First-principles data

W2SeTe3 (P3m1) / rev-vdW-DF2 / volume 24 Å³ per atom